Simulation summary

| formula | system | theory | remark | vacuum level at the polarization's positive face minus that at its negative face [eV] |
|---|---|---|---|---|
| polar o-phase (Pca21) HfO2 (111) film with 6 layers of metal ions and vacuum on both sides | c-axis polarization, per 45 Å² cell: 1 extra OH⁻ on the positive side, 1 extra H⁺ on the negative side | PBEsol on r²SCAN+rVV10 geometries | not checked against measurements; sensitive to the arrangement of H | 0.52 |
| a free-standing (101) film of 5 cation layers cut from polar orthorhombic (Pca21) ZrO2 | polar axis c, bare | r²SCAN+rVV10 | not checked against measurements; it may have no barrier to the lower form; only metastable | -1.39 |